First-principles data

A Ga atom (bonded to 4 O at 1.84 to 1.87 Å) (the 2nd highest in coupling of 3 such) in amorphous InGaZnO4 (defect-free, quenched sample 8) was studied in r²SCAN with semicore states (remark: such values missed their lab check; a learned potential made the glass), where its ⁷¹Ga quadrupole coupling constant (C_Q) equals 10.8 MHz.